Calculated properties

* baddeleyite (ZrO2), Bi_Zr center, charge 0, spin 1/2, about C1 symmetry, nucleus: Zr with 7 O at 2.05 to 2.28 Å, 3.95 Å from the atom with the most spin: DD-PBE0 on HSE06 geometries (remark: this charge is never the stable one) quadrupole coupling eQVzz/h of ⁹¹Zr -23.5 MHz, net spin on the atom (in its Voronoi cell) 0.007 electrons
* ordered Hf0.5Zr0.5O2 [Pc], Al_Zr-Ti_Hf associate, polar orthorhombic phase, Hf and Zr in alternate (001) planes, charge 0, spin 1/2, about C1 symmetry, nucleus: Zr with 7 O at 2.03 to 2.30 Å, 3.69 Å from the atom with the most spin: PBEsol on HSE06 geometries (remark: a lower, rearranged state exists; the sign means little, as η is near 1) quadrupole coupling eQVzz/h of ⁹¹Zr 19.7 MHz